Simulation summary

[r2SCAN with HSE06 band edges] HfTi3O8 (space group P-1), Nb on Ti's site, site 2i at 0.24 0.79 0.03, in the growth that favours it most (remark: further charges may be stable): formation energy with Fermi level in mid gap = -1.45 eV
[DFT-r2SCAN] Ni2RhPt (space group I-4m2): field gradient Vzz (Pt) = -4.45 ×10²¹ V/m², field gradient's asymmetry (Pt) = 0.00